With DFT (PBEsol), we obtain for LiPbBr3 (Pm-3m, cubic) a V/N of 39.5 Å³ per atom.

Calculations on Ni2CuIn2 (P3m1) with DFT (PBEsol) yield a V/N of 15.6 Å³ per atom.